Si(100)-(2×1), with one H on each dimer atom, reaction Ru(chd)(CO)3 → Ru(chd)(CO)2* + CO (Ru(chd)(CO)3 = tricarbonyl(1,3-cyclohexadiene)ruthenium), 1.18 nm² cell by rev-vdW-DF2//r2SCAN+rVV10 (remark: r2SCAN+rVV10 missed its lab check on barriers) → activation energy from the adsorbed state 1.46 eV, E<sub>TS</sub> relative to the separated reactants 1.00 eV
methylated amorphous SiO<sub>2</sub> with 2.8 × 10¹⁴ Si-CH<sub>3</sub>/cm² and 1.4 × 10¹⁴ OH/cm² (SiOCH model), reaction O-H* + SiMe3(NHSiMe3) → O-SiMe3* + SiMe3(NH2) (SiMe3(NHSiMe3) = hexamethyldisilazane), surface cell area 1.45 nm² by r2SCAN+rVV10 (remark: this method missed its lab check on barriers; one patch of a glass that a learned potential made; the slab may have a lower form) → activation energy from the adsorbed state 0.82 eV, E<sub>TS</sub> relative to the separated reactants -0.16 eV